At the hybrid DFT (HSE06) level, substitutional carbon on the oxygen site neighboring substitutional hafnium on the zirconium site in monoclinic ZrO₂ (P2₁/c) (charge -1, spin 1/2, on the O site with 4 Zr at a mean 2.21 Å, about C1 symmetry, nucleus: O with 4 Zr at 2.14 to 2.28 Å, 2.69 Å from the atom with the most spin) (remark: this charge is never the stable one) shows a ¹⁷O principal hyperfine coupling constant (smallest in magnitude) of -1.42 MHz, a ¹⁷O principal hyperfine coupling constant (middle by magnitude) of -1.83 MHz, a ¹⁷O HFC principal value A_ii (greatest in magnitude) of -14.2 MHz and a core contribution to the ¹⁷O Fermi contact term of 3.08 MHz.
According to hybrid DFT (HSE06), substitutional tin on the hafnium site neighboring substitutional zirconium on the hafnium site in monoclinic HfO₂ (P2₁/c) (charge -1, spin 1/2, about C1 symmetry, nucleus: O with 3 Hf at 2.10 to 2.21 Å and 1 Sn at 2.35 Å, 2.35 Å from the atom with the most spin) (remark: this charge is never the stable one) has a ¹⁷O principal hyperfine coupling constant (smallest in magnitude) of -55.0 MHz, a ¹⁷O principal hyperfine coupling constant (middle by magnitude) of -55.2 MHz, a ¹⁷O HFC principal value A_ii (greatest in magnitude) of -73.5 MHz and a core contribution to the ¹⁷O Fermi contact term of 3.94 MHz.